{"compound": "KReO4", "space_group": "I41/a", "system": "(110) surface, ending in O over O, from the bulk band edges", "method": "r2SCAN", "electron affinity [eV]": 3.48}
{"compound": "CaLaPtCu(011) surface", "space_group": "Amm2, orthorhombic", "system": "a half layer of La termination above Ca", "method": "r2SCAN", "work function [eV]": 2.73}
{"compound": "anatase TiO2", "space_group": "I41/amd, tetragonal", "system": "defect pair of magnesium replacing titanium and niobium replacing titanium", "method": "r2SCAN", "remark": "the host may rearrange around Mg_Ti–Nb_Ti(+1)", "association energy (isolated defects minus complex) for (Mg_Ti-Nb_Ti)⁺ from Mg_Ti⁰ + Nb_Ti⁺ [eV]": 0.16}
{"compound": "Sr3Ge2N2", "space_group": "P21/m, monoclinic", "method": "r2SCAN", "NN Ge–N separation [Å]": 1.87, "nearest-neighbour Ge–Ge distance [Å]": 2.45, "NN Sr–N separation [Å]": 2.51}
{"compound": "Nb2Pd3Se8", "space_group": "Pbam, orthorhombic", "system": "nitrogen replacing selenium, 4g (0.03, 0.84, 0), in the defect's most favourable growth limit", "method": "r2SCAN with HSE06 band edges", "E_form (E_F at midgap) [eV]": 2.66}
{"compound": "RbSO2F", "space_group": "P21/m", "system": "(001) surface, ending in 2 O over Rb, from the bulk band edges", "method": "HSE06", "IP [eV]": 7.16}
{"compound": "AgCdAlTe3", "space_group": "Cm, monoclinic", "system": "fluorine replacing tellurium, Wyckoff 2a (0.5, 0, 0.26), at the chemical potential limit that most favors the defect", "method": "r2SCAN+rVV10 with HSE06 band edges", "energy of formation for net charge +1 with the electron chemical potential at the VBM [eV]": 1.60, "energy of formation for net charge -1 with the electron chemical potential at the VBM [eV]": 3.16, "energy of formation for net charge -2 with the electron chemical potential at the VBM [eV]": 4.65, "energy of formation for net charge -3 with the electron chemical potential at the VBM [eV]": 6.51}
{"compound": "Li3NbO4", "space_group": "P2/c", "system": "(010) surface, ending in Li over LiO2, from the bulk band edges", "method": "r2SCAN", "electron affinity [eV]": 2.21}